Task: estimate the transition-state theory on ωB97M-V//r2SCAN+rVV10 result for the reaction GaCl3 → GaCl2* + Cl* at a full inhibitor layer of aniline (bound by aniline + OH* → C6H6N* + H2O; 4.5 per nm²) on a-Al2O3 with an OH site density of 7.2 sites/nm² (1.11 nm² cell, gas at 10 Pa) (remark: not checked against measurements; in the adsorbed product the ligand only bridges to the surface; one patch of a glass that a learned potential made; the product can fall back, so it assumes a further step that takes 1 s; the slab has a lower form; with estimated vibrations).
Answer: log10 of the net rate per site in s⁻¹ at 150 °C, ignoring competing reactions -11.4, log10 of the net rate per site in s⁻¹ at 250 °C, ignoring competing reactions -11.8 and log10 of the net rate per site in s⁻¹ at 350 °C, ignoring competing reactions -12.1

Task: estimate the transition-state theory on optB88-vdW//r2SCAN+rVV10 result for dicarbonyl(methylcyclopentadienyl)(nitrosyl)molybdenum adsorbed on a full inhibitor layer of butanethiol (bound by BuSH → C4H9S* + ½ H2; 6.1 per nm²), less one molecule per cell, on bare W(110) (1.48 nm² cell) (remark: not checked against measurements; it binds more strongly between the inhibitors; the reference layer relaxed to a lower form; with estimated vibrations).
Answer: Arrhenius E_des for intact molecular desorption at 250 °C 0.73 eV, log10 of the first-order rate constant for molecular desorption in s⁻¹ at 150 °C 9.2, log10 of the first-order rate constant for molecular desorption in s⁻¹ at 250 °C 10.9 and log10 of the first-order rate constant for molecular desorption in s⁻¹ at 350 °C 12.0

Q: What does transition-state theory on optB88-vdW//r2SCAN+rVV10 give for (1-ethyl-1,4-cyclohexadiene)(ethylbenzene)ruthenium adsorbed on TiN(111) + 1 ML O (next-layer N sites) + 1/3 ML H (on O) (0.93 nm² cell, gas at 10 Pa) (remark: not checked against measurements; crowded by its periodic images)?
A: The log10 of the equilibrium fractional coverage by the intact molecule at 250 °C, ignoring reactions is -0.3.

Q: What does transition-state theory on rev-vdW-DF2//r2SCAN+rVV10 give for the reaction O-H* + HfCp(OMe)3 → O-Hf(C5H5)(OMe)2* + MeOH (HfCp(OMe)3 = (cyclopentadienyl)trimethoxohafnium) at a full inhibitor layer of (dimethylamino)trimethylsilane (bound by SiMe3(NMe2) + H* → SiC3H9* + C2H7N; 2.5 per nm²), less one molecule per cell, on a-HfO2 with an OH site density of 6.7 sites/nm² (1.19 nm² cell, gas at 10 Pa) (remark: not checked against measurements; one patch of a glass that a learned potential made; with estimated vibrations)?
A: The log10 of the net rate per site in s⁻¹ at 150 °C, ignoring competing reactions is -3.2, the log10 of the net rate per site in s⁻¹ at 250 °C, ignoring competing reactions is -3.2 and the log10 of the net rate per site in s⁻¹ at 350 °C, ignoring competing reactions is -3.5.

Task: estimate the rev-vdW-DF2//r2SCAN+rVV10 result for the reaction O-[C6H15Si]* + Ru(EtCp)2 → O-Ru(EtCp)* + [C6H15Si]EtCp (Ru(EtCp)2 = bis(ethylcyclopentadienyl)ruthenium) at a full inhibitor layer of (tert-butyl)(dimethylamino)dimethylsilane (bound by SiMe2(tBu)(NMe2) + H* → SiC6H15* + C2H7N; 2.1 per nm²) on a-SiO2 with an OH site density of 4.1 sites/nm² (1.45 nm² cell) (remark: not checked against measurements; from a constrained structure, not a true saddle; one patch of a glass that a learned potential made; the slab has a lower form).
Answer: transition-state energy referenced to the reactants at infinite separation 5.36 eV and Ea from the adsorbed state 6.13 eV

Q: What does transition-state theory on r2SCAN+rVV10 give for the reaction [C5H14NSi]* + Ru(EtCp)2 → EtCp* + [C5H14NSi]Ru(EtCp)* (Ru(EtCp)2 = bis(ethylcyclopentadienyl)ruthenium) at a full inhibitor layer of (dimethylamino)trimethylsilane (bound by SiMe3(NMe2) → SiC5H14N* + ½ H2; 1.9 per nm²) on bare Ru(0001) (1.57 nm² cell, gas at 10 Pa) (remark: not checked against measurements; from a constrained structure, not a true saddle; with estimated vibrations)?
A: The log k (base 10, k in s⁻¹) for the surface reaction from the adsorbed state at 250 °C is -32.6.

Task: estimate the transition-state theory on r2SCAN+rVV10 result for the reaction Hf(MeCp)2Me(OMe) → Hf(MeCp)2(OMe)* + Me* (opening one of the surface's Si-N bonds; Hf(MeCp)2Me(OMe) = methoxo(methyl)bis(methylcyclopentadienyl)hafnium) on Si3N4 (amorphous, 4.3 F and 4.3 NH per nm² of surface) (1.16 nm² cell, gas at 10 Pa) (remark: this method missed its lab check on sticking probabilities; its edge-sharing tetrahedra may be unusually reactive; one patch of a glass that a learned potential made; the saddle may be that of another motion; the slab has a lower form; with estimated vibrations).
Answer: log10 of the attempt frequency for reaction from the adsorbed state in s⁻¹ at 250 °C 10.7 and log k (base 10, k in s⁻¹) for the surface reaction from the adsorbed state at 250 °C -1.6

Task: estimate the transition-state theory on optB88-vdW//r2SCAN+rVV10 result for the reaction RuO4 → RuO3* + O* at a full inhibitor layer of octylphosphonic acid (bound by OctPO3H2 → PC8H18O3* + ½ H2; 5.4 per nm²) on clean Cu(111) surface (1.48 nm² cell, gas at 10 Pa) (remark: not checked against measurements; a higher saddle may lie on the way; the inhibitors move aside, over an unknown barrier; the product can fall back, so it assumes a further step that takes 1 s; with estimated vibrations).
Answer: log10 of the net rate per site in s⁻¹ at 150 °C, ignoring competing reactions -24.5, log10 of the net rate per site in s⁻¹ at 250 °C, ignoring competing reactions -22.2 and log10 of the net rate per site in s⁻¹ at 350 °C, ignoring competing reactions -20.5

Task: estimate the rev-vdW-DF2//r2SCAN+rVV10 result for the reaction Mo(CO)2(NO)* + H2 → Mo(CO)(NO)(H2)* + CO on amorphous WO3 with 4.1 OH per nm² (a model of tungsten's native oxide), carrying the product of O-H* + Mo(MeCp)(CO)2(NO) → O-Mo(CO)2(NO)* + MeCpH (1.46 nm² cell) (remark: not checked against measurements; one patch of a glass that a learned potential made; the precursor's own reaction is doubtful).
Answer: final-state energy with products adsorbed, relative to reactants at infinite separation 1.14 eV, reaction energy including product desorption, relative to the separated reactants 1.29 eV and E_des of the gaseous product 0.16 eV

Task: estimate the transition-state theory on optB88-vdW//r2SCAN+rVV10 result for the reaction Si-H* + RuO4 → Si-(RuO4·H)* on Si(100)-(2×1):NH2,H (one pair per dimer, NH2 confined to one side of the dimer row) (1.18 nm² cell, gas at 10 Pa) (remark: r2SCAN+rVV10 missed its lab check on sticking probabilities; a lower path may exist; a lower, reacted state exists).
Answer: log kb (base 10, backward reaction, s⁻¹) at 250 °C -15.5 and log10 of the fraction of impinging molecules that react at 250 °C 0.0

Task: estimate the transition-state theory on optB88-vdW//r2SCAN+rVV10 (no better than guessing on published processes) result for the initial uptake of Mo(CO)6 with no inhibitor on bare Mo(110) versus hydroxylated rutile SnO2(110), with 4.7 terminal OH and 4.7 bridging OH per nm² (precursor at 10 Pa) (remark: r2SCAN+rVV10 missed its lab check on sticking probabilities; first steps on ideal surfaces, not a film's selectivity; this approach missed its lab check on selectivity; uptake on Mo(110) may be too high).
Answer: log10 uptake rate on Mo(110) minus log10 uptake rate on SnO2 at 150 °C 12.4, log10 uptake rate on Mo(110) minus log10 uptake rate on SnO2 at 250 °C 10.7 and log10 uptake rate on Mo(110) minus log10 uptake rate on SnO2 at 350 °C 9.6

Task: estimate the transition-state theory on optB88-vdW//r2SCAN+rVV10 result for H2 adsorbed on hydroxylated monoclinic ZrO2(-111), with 4.5 bridging OH per nm², carrying the product of Ru(dmbd)(CO)3 → Ru(dmbd)(CO)2* + CO (1.33 nm² cell, gas at 10 Pa) (remark: not checked against measurements).
Answer: log10 of the equilibrium fractional coverage by the intact molecule at 250 °C, ignoring reactions -7.8

Task: estimate the ωB97M-V//r2SCAN+rVV10 result for the reaction Si-H* + Hf(NEtMe)4 → Si-Hf(NEtMe)3* + HNEtMe (Hf(NEtMe)4 = tetrakis(ethylmethylamido)hafnium) on hydrogen-passivated Si0.5Ge0.5(100)-(2×1) surface with a single H on every dimer atom (1.22 nm² cell) (remark: not checked against measurements; one random arrangement of the alloy).
Answer: final-state energy with products adsorbed, relative to reactants at infinite separation -0.73 eV, reaction energy including product desorption, relative to the separated reactants -0.23 eV, overall energy change from isolated reactants to isolated products (with annealing of the surface) -0.35 eV and E_des of the gaseous product 0.50 eV

Q: What does transition-state theory on r2SCAN+rVV10 give for MoO2Cl2 adsorbed on a full inhibitor layer of aniline (bound by aniline → C6H6N* + ½ H2; 3.9 per nm²) on bare cubic TaN(100), distorted (1.54 nm² cell) (remark: not checked against measurements; its electronic state is in doubt; the adsorbed precursor is ionized, so this holds only at about one per cell; the ideal slab's distortion is peculiar to this cell; with estimated vibrations)?
A: The Arrhenius E_des for intact molecular desorption at 400 °C is 1.35 eV, the lg(A/s⁻¹) for desorption of the undissociated molecule, T = 400 °C is 16.4, the log10 of the first-order rate constant for molecular desorption in s⁻¹ at 250 °C is 3.4, the log10 of the first-order rate constant for molecular desorption in s⁻¹ at 400 °C is 6.4 and the log10 of the first-order rate constant for molecular desorption in s⁻¹ at 550 °C is 8.2.